First-principles data

When ZrIr2CdBi2 (I-42d) is calculated with r2SCAN+rVV10, the density ρ is 12.43 g/cm^3, the decomposition energy (negative if stable) is 152 meV atom⁻¹, the cohesive energy (E_coh) is 4.91 eV atom⁻¹ and the DOS at EF is 0.43 per eV per atom. When trigonal CuZn2S2I (No. 156) is calculated with DFT-r2SCAN, the density ρ is 4.87 g/cm^3, the decomposition energy (negative if stable) is 58 meV atom⁻¹ and the cohesive energy (E_coh) is 3.00 eV atom⁻¹. When tetragonal Y5Cu2Bi intermetallic (No. 140) is calculated with DFT-r2SCAN, the density ρ is 6.26 g/cm^3, the decomposition energy (negative if stable) is 2 meV atom⁻¹, the cohesive energy (E_coh) is 4.25 eV atom⁻¹ and the DOS at EF is 0.95 per eV per atom. When rock-salt GeSe (Fm-3m) is calculated with DFT-r2SCAN, the density ρ is 5.67 g/cm^3, the cohesive energy (E_coh) is 3.34 eV atom⁻¹ and the DOS at EF is 0.003 per eV per atom. As measured, GeSe (Pnma) has a cohesive energy of 642 kJ/mol, or 3.33 eV per atom (heats of formation). As measured, GeSe (orthorhombic, Pnma) has a density of 5.6 g/cm³ (298 K). When monoclinic Mg4ReRu3B16 (magnesium rhenium ruthenium boride) (No. 6) is calculated with r2SCAN+rVV10, the density ρ is 5.61 g/cm^3, the decomposition energy (negative if stable) is 71 meV atom⁻¹, the cohesive energy (E_coh) is 5.88 eV atom⁻¹ and the DOS at EF is 0.19 per eV per atom. We ran DFT-r2SCAN on tetragonal IrPtGa3 intermetallic (No. 116) and found that its density ρ is 12.49 g/cm^3, its decomposition energy (negative if stable) is 40 meV atom⁻¹, its cohesive energy (E_coh) is 4.82 eV atom⁻¹ and its DOS at EF is 0.12 per eV per atom. When tetragonal InPCl8 (No. 82) is calculated with r2SCAN+rVV10, the density ρ is 2.39 g/cm^3, the decomposition energy (negative if stable) is 12 meV atom⁻¹ and the cohesive energy (E_coh) is 2.74 eV atom⁻¹. When Ga4BiSb3 (R3m) is calculated with DFT-r2SCAN, the density ρ is 5.98 g/cm^3, the decomposition energy (negative if stable) is 5 meV atom⁻¹, the cohesive energy (E_coh) is 2.84 eV atom⁻¹ and the DOS at EF is 0.00 per eV per atom. When orthorhombic La3AlPo6 (No. 36) is calculated with DFT-r2SCAN, the density ρ is 7.19 g/cm^3, the decomposition energy (negative if stable) is 30 meV atom⁻¹ and the cohesive energy (E_coh) is 4.07 eV atom⁻¹. When rhombohedral SnSb4As3 (No. 160) is calculated with DFT-r2SCAN, the density ρ is 6.21 g/cm^3, the cohesive energy (E_coh) is 2.75 eV atom⁻¹ and the DOS at EF is 0.242 per eV per atom. We ran DFT-r2SCAN on cubic Hf2OsRh intermetallic (No. 225) and found that its density ρ is 15.81 g/cm^3, its decomposition energy (negative if stable) is 40 meV atom⁻¹, its cohesive energy (E_coh) is 7.42 eV atom⁻¹ and its DOS at EF is 0.80 per eV per atom. When NbNi2Zn (Fm-3m) is calculated with DFT-r2SCAN, the density ρ is 8.86 g/cm^3, the decomposition energy (negative if stable) is 33 meV atom⁻¹ and the cohesive energy (E_coh) is 4.53 eV atom⁻¹. We ran DFT-r2SCAN on trigonal MnRuAl3 intermetallic (No. 156) and found that its density ρ is 4.87 g/cm^3, its decomposition energy (negative if stable) is 184 meV atom⁻¹, its cohesive energy (E_coh) is 4.47 eV atom⁻¹ and its DOS at EF is 0.40 per eV per atom. We ran r2SCAN+D4 on Cu2Au2SiSe4 (I222) and found that its density ρ is 7.21 g/cm^3 and its decomposition energy (negative if stable) is 76 meV atom⁻¹. When triclinic SiPO3N (No. 1) is calculated with DFT-r2SCAN, the density ρ is 2.47 g/cm^3, the decomposition energy (negative if stable) is 57 meV atom⁻¹ and the cohesive energy (E_coh) is 5.66 eV atom⁻¹. We ran r2SCAN+rVV10 on SiTe (Fm-3m) and found that its density ρ is 5.42 g/cm^3, its decomposition energy (negative if stable) is 333 meV atom⁻¹, its cohesive energy (E_coh) is 3.41 eV atom⁻¹ and its DOS at EF is 0.21 per eV per atom. When Nb12GaGe3 (Fm-3) is calculated with DFT-r2SCAN, the density ρ is 8.52 g/cm^3, the decomposition energy (negative if stable) is 52 meV atom⁻¹, the cohesive energy (E_coh) is 6.04 eV atom⁻¹ and the DOS at EF is 1.45 per eV per atom. We ran DFT-r2SCAN on hexagonal Ho3MgBi5 intermetallic (No. 193) and found that its density ρ is 10.40 g/cm^3, its decomposition energy (negative if stable) is 164 meV atom⁻¹ and its DOS at EF is 0.61 per eV per atom. We ran DFT-r2SCAN on rhombohedral MgTe (magnesium telluride) (No. 166) and found that its density ρ is 4.79 g/cm^3, its decomposition energy (negative if stable) is 61 meV atom⁻¹ and its cohesive energy (E_coh) is 2.99 eV atom⁻¹. Experimentally, MgTe (phase not stated) has a cohesive energy of 2.86 eV per atom (heats of formation). Experimentally, MgTe (wurtzite, P63mc) has a density of 3.85 g/cm³. When Tl2MgNiAl10F36 (P3m1) is calculated with DFT-r2SCAN, the density ρ is 3.43 g/cm^3, the decomposition energy (negative if stable) is 11 meV atom⁻¹ and the cohesive energy (E_coh) is 5.18 eV atom⁻¹. When tetragonal SrCaNi2H6 (strontium calcium nickel hydride) (No. 123) is calculated with DFT-r2SCAN, the density ρ is 4.55 g/cm^3, the decomposition energy (negative if stable) is 18 meV atom⁻¹, the cohesive energy (E_coh) is 3.20 eV atom⁻¹ and the DOS at EF is 0.17 per eV per atom. We ran DFT-r2SCAN on tetragonal HfTaNb2C3N (No. 123) and found that its density ρ is 10.89 g/cm^3, its decomposition energy (negative if stable) is 23 meV atom⁻¹, its cohesive energy (E_coh) is 7.82 eV atom⁻¹ and its DOS at EF is 0.37 per eV per atom. We ran DFT-r2SCAN on tetragonal Tl2HgCdO4 (thallium mercury cadmium oxide) (No. 123) and found that its density ρ is 10.93 g/cm^3, its decomposition energy (negative if stable) is 195 meV atom⁻¹, its cohesive energy (E_coh) is 2.75 eV atom⁻¹ and its DOS at EF is 0.23 per eV per atom. When monoclinic Bi2Ti2O7 (bismuth titanium oxide) (No. 4) is calculated with r2SCAN+U, the density ρ is 7.36 g/cm^3 and the decomposition energy (negative if stable) is 19 meV atom⁻¹. We ran r2SCAN+U on P2-NaCoO2 and found that its density ρ is 5.06 g/cm^3 and its decomposition energy (negative if stable) is 13 meV atom⁻¹. When beta-FeB4O7 is calculated with r2SCAN+U, the density ρ is 3.79 g/cm^3 and the decomposition energy (negative if stable) is 7 meV atom⁻¹. We ran DFT-r2SCAN on Sc3TiRh4SbTe3 (P-43m) and found that its density ρ is 7.53 g/cm^3, its decomposition energy (negative if stable) is 9 meV atom⁻¹ and its cohesive energy (E_coh) is 5.10 eV atom⁻¹. We ran r2SCAN+rVV10 on Sb2Se5 (Ama2) and found that its density ρ is 4.98 g/cm^3, its decomposition energy (negative if stable) is 58 meV atom⁻¹ and its cohesive energy (E_coh) is 2.88 eV atom⁻¹. When orthorhombic ScAl3N4 (scandium aluminum nitride) (No. 31) is calculated with DFT-r2SCAN, the density ρ is 3.35 g/cm^3, the decomposition energy (negative if stable) is 112 meV atom⁻¹ and the cohesive energy (E_coh) is 5.90 eV atom⁻¹. When BiAlS3 (Pnma) is calculated with DFT-r2SCAN, the density ρ is 5.13 g/cm^3, the decomposition energy (negative if stable) is 13 meV atom⁻¹ and the cohesive energy (E_coh) is 3.77 eV atom⁻¹. When monoclinic Cr5O12 (chromium oxide) (No. 14) is calculated with r2SCAN+U, the density ρ is 3.16 g/cm^3 and the decomposition energy (negative if stable) is -8 meV atom⁻¹. We ran DFT-r2SCAN on orthorhombic BC2P (No. 33) and found that its density ρ is 3.39 g/cm^3, its decomposition energy (negative if stable) is 148 meV atom⁻¹ and its cohesive energy (E_coh) is 6.30 eV atom⁻¹.